Simulation summary

- orthorhombic PtPd2MnO6 (Cmmm): AM05 (remark: doubtful: it includes the strain energy of another functional's geometry) ΔE_mix vs. Cmmm MnPt3O6 and Cmmm MnPd3O6 6.632 meV/atom